First-principles data

Compound  Case  Theory  Remark  Result
fragmentation of gaseous TiFCl⁺ to TiF⁺ and a neutral Cl atom  -  ωB97M-V//ωB97X-D3(BJ)  not checked against measurements  dissociation energy at 0 K 3.82 eV
first intermediate of Si-N bond cleavage by H2F3⁻ in the silicon nitride cluster model SiF3-N(SiH3)2 in aqueous solution  3 further explicit waters, etchant at 1 mol/L, associative path; at this point: adduct  ωB97M-V/SMD//B3LYP-D4  -  WBI of the Si–N bond to the leaving group 0.73; intrinsic atomic orbital (IAO) charge on the Si center 2.00 e; intrinsic atomic orbital (IAO) charge of the departing nitrogen -1.34 e
bare TiN(100) versus hydroxylated monoclinic ZrO2(-111), with 4.5 bridging OH per nm²  initial uptake of tetrakis(dimethylamido)zirconium after the inhibitor (dimethylamino)trimethylsilane (100 Pa; a full layer wherever it stays), precursor at 10 Pa  transition-state theory on rev-vdW-DF2//r2SCAN+rVV10 (no better than guessing on published processes)  this method missed its lab check on sticking probabilities; first steps on ideal surfaces, not a film's selectivity; this approach missed its lab check on selectivity  base-10 logarithm of the TiN(100)-to-ZrO2 uptake rate ratio at 150 °C 50.3
the reaction Mo(CH2CHCH2)* + O* → Mo(CH2CHCH)* + OH* on Mo(110)  -  RPBE//rev-vdW-DF2  this method puts whole depositions too far uphill  reaction energy relative to isolated adsorbed species, without coadsorbate interactions 0.86 eV
bare W(110)  reaction Mo(CO)6 → Mo(CO)5* + CO* at a full inhibitor layer of butylphosphonic acid (bound by BuPO3H2 → PC4H10O3* + ½ H2; 5.4 per nm²), 1.48 nm² cell, gas at 10 Pa  transition-state theory on optB88-vdW//r2SCAN+rVV10  not checked against measurements; a structure isn't fully relaxed; an inhibitor lifts off the surface, over an unknown barrier; from a constrained structure, not a true saddle; includes a rearrangement of the surface; the final products' energy is unknown; the inhibitors move aside, over an unknown barrier; with estimated vibrations  base-10 logarithm of the per-site net rate in s⁻¹ at 150 °C, assuming no competing reactions -60.2; base-10 logarithm of the per-site net rate in s⁻¹ at 250 °C, assuming no competing reactions -49.2; base-10 logarithm of the per-site net rate in s⁻¹ at 350 °C, assuming no competing reactions -41.7
Ir(111) with a quarter monolayer of O adsorbed at fcc hollows in a (2×2) pattern  surface O atom (bonded to Ir, and to B of the adsorbate; 0.8 Å above the adsorbate-free surface's top heavy atom) beside intact adsorbed BCl3, surface coverage 0.98 nm⁻²  r2SCAN on r2SCAN+rVV10 geometries  partly dissociated, with a bond stretched by over 18%; a bond of the surface opens  net Bader charge of the oxygen atom in the ground state -1.30 e; QTAIM charge of O in the presence of the core hole, including the hole's charge -0.84 e
reaction RhO(cod)* → RhO* + cod* on Rh(211)  cod: 1,5-cyclooctadiene  harmonic transition-state theory on RPBE//rev-vdW-DF2  -  log10 kf(200 °C) in s⁻¹ 6.8; log10 kf(300 °C) in s⁻¹ 7.9; log10 kf(400 °C) in s⁻¹ 8.7; log10 of the reverse rate coefficient in s⁻¹ per surface site at 300 °C, for unit coverages of the reacting species 4.3
palladium atom replacing selenium in a free-standing 2H-WSe2 monolayer  -  rev-vdW-DF2  not checked against measurements  formation energy when neutral (from fcc Pd and solid Se) 2.42 eV
Al(CH3)2Cl* → Al(CH3)2* + Cl* on the Al-terminated Al3Ti(110) surface  -  optB88-vdW//rev-vdW-DF2  this method puts whole depositions too far uphill; an adsorbate has partly split  reaction energy relative to isolated adsorbed species, without coadsorbate interactions -0.05 eV
amorphous SiO2 with an areal OH density of 4.1 groups/nm²  reaction O-H* + O-Si(nPr)Cl2* → (O)2Si(nPr)Cl* + HCl (later ligand exchange; following O-H* + Si(nPr)Cl3 → O-Si(nPr)Cl2* + HCl; the grafted Si is bonded to one O of the surface), 1.45 nm² surface cell  r2SCAN+rVV10  one patch of a glass that a learned potential made  Bader charge of reacting Si (TS) 3.04 e; Bader charge of reacting Cl (TS) -0.70 e
conversion of surface-bound SiH3OC(CH3)(CHC(CH3)(O)) to surface-bound SiH2OC(CH3)(CHC(CH3)(O)) plus one H adatom on the silicon-terminated (011) face of PtSi (b the shortest axis, c the longest)  -  RPBE//rev-vdW-DF2  a lower, chelated state may have been missed  barrier height from the adsorbed reactant to the transition state 0.42 eV
the aqueous equilibrium [WO2(OH)2(H2O)2] + C2H4O3 ⇌ [WO(C2H2O3)(OH)2(H2O)] + 2 H2O  ligand, in any protonation state: glycolate  r2SCAN-D4/SMD//B3LYP-D4 with no outer waters  not checked against measurements, and ωB97M-V/SMD's mean absolute error on binding constants is 8.1 log units  decimal logarithm of the equilibrium constant K at 25 °C 5.4
an isolated pair of neutral Ca and Cr atoms  lowest electronic state found, spin-unrestricted  scalar-relativistic r2SCAN  -  ⟨S²⟩ value at R = 0.5 Å 0.00; ⟨S²⟩ value at R = 0.6 Å 0.00; ⟨S²⟩ value at R = 0.7 Å 0.00; ⟨S²⟩ value at R = 0.8 Å 0.00; ⟨S²⟩ value at R = 0.9 Å 2.01; ⟨S²⟩ value at R = 1 Å 2.00
CH4 adsorbed on a free monolayer of MoS2  coverage 0.72 per nm², intact  RPBE-D3//r2SCAN+rVV10  not checked against measurements  energy of adsorption, negative when adsorption is favorable -0.15 eV
an isolated pair of neutral H and Sc atoms  lowest electronic state found  scalar-relativistic r2SCAN  -  energy of the next electron configuration found above the lowest at 1.2 Å separation 0.26 eV; energy of the next electron configuration found above the lowest at 1.3 Å separation 0.10 eV; energy of the next electron configuration found above the lowest at 1.4 Å separation 0.04 eV
GaAs(110), with one OH on each top Ga and one H on each top As  etch step *Ga + *OH + HF(g) + HF(g) → *Ga-F + HF(g) + H2O(g) (HF turning OH into H2O, with a second HF as the proton's relay), 1.35 nm² surface cell  transition-state theory on r2SCAN+rVV10  not checked against measurements; the products lie above the transition state; the surface is metastable, as it has a lower form  log10 of the kinetic constant in s⁻¹ for the adsorbed molecule passing over the barrier at 25 °C 10.6; log10 of the kinetic constant in s⁻¹ for the adsorbed molecule passing over the barrier at 250 °C 11.0; log10 of the kinetic constant in s⁻¹ for the adsorbed molecule passing over the barrier at 600 °C 11.2